py-sc-fermi, on r2SCAN's energies with HSE06's band edges run on beryllium zinc tin arsenide BeZnSn2As4 [I-4, tetragonal], put: In, on: Sn, density: saturated, kelvin: 300, level: hse06-edges finished: log10 of the free holes per cm³ at 300 K = 19.3, Fermi level at 300 K, above the valence-band top = -0.02 eV